Computed values

| Compound | Functional | Valence band step from Bi2O2Se to TiS3 [eV] | Conduction band step from Bi2O2Se to TiS3 [eV] |
|---|---|---|---|
| monoclinic TiS3 (101)/tetragonal Bi2O2Se (101) heterojunction, lattice match 2 | r2SCAN+rVV10 with HSE06 band edges | -0.446 | -0.308 |